DFT results

- Na4RaP2 (R-3m, rhombohedral), -2% uniaxial strain parallel to [1-100]: r²SCAN frequency of the lowest Γ-point optical mode (negative values denote imaginary frequencies) 55.27 cm^-1
- LiBeP (F-43m, cubic): PET-OMAD-S (machine-learned potential) frequency of the lowest Γ-point optical mode (negative values denote imaginary frequencies) 454.5 cm^-1